* V2CuS4 (Imm2): DFT (PBEsol) (remark: without LO-TO splitting) maximum zone-center phonon frequency (no LO-TO splitting) 519 cm⁻¹
* TiCoNiAl (F-43m): r2SCAN meta-GGA (remark: without LO-TO splitting) maximum zone-center phonon frequency (no LO-TO splitting) 337 cm⁻¹
* TiSiC2 (P-4m2): DFT (PBEsol) (remark: without LO-TO splitting) maximum zone-center phonon frequency (no LO-TO splitting) 762 cm⁻¹
* tetragonal intermetallic Rh₅Ni (P4/mmm), ε_[001] = +1%, uniaxial: r2SCAN meta-GGA (remark: without LO-TO splitting) maximum zone-center phonon frequency (no LO-TO splitting) 250 cm⁻¹
* tetragonal BSi₂P (I4̄2d), 4 GPa: DFT (PBEsol) (remark: without LO-TO splitting) maximum zone-center phonon frequency (no LO-TO splitting) 793 cm⁻¹
* tetragonal copper mercury titanium telluride (Cu₂HgTiTe₄) (I4̄2m): DFT-LDA (remark: without LO-TO splitting) maximum zone-center phonon frequency (no LO-TO splitting) 292 cm⁻¹
* rhombohedral niobium tungsten boride (Nb₂WB₆) (R3̄m): HISS (remark: without LO-TO splitting) maximum zone-center phonon frequency (no LO-TO splitting) 896 cm⁻¹
* Li2H4O2BrI (Pmm2), +1% uniaxial strain along [001]: r2SCAN+D3(BJ) (remark: without LO-TO splitting) maximum zone-center phonon frequency (no LO-TO splitting) 3594 cm⁻¹